Computed values

When an isolated Nb adatom on Mo(110) is calculated with DFT-PBEsol (remark: the same calculation in r2SCAN+rVV10 missed its lab check on barriers), the hopping barrier along the easiest diffusion direction is 0.454 eV.
When a lone Ag adatom at a B-type step edge on the Ag(111) surface is calculated with transition-state theory on PBEsol with r2SCAN+rVV10's prefactor (remark: the same calculation in r2SCAN+rVV10 missed its lab check on barriers), the hopping rate per path along the step edge, at its foot, at 25 °C is 2.7e+06 s⁻¹, the hopping rate per path along the step edge, at its foot, at 100 °C is 3.9e+07 s⁻¹, the hopping rate per path along the step edge, at its foot, at 250 °C is 8.2e+08 s⁻¹ and the hopping rate per path along the step edge, at its foot, at 400 °C is 4.4e+09 s⁻¹.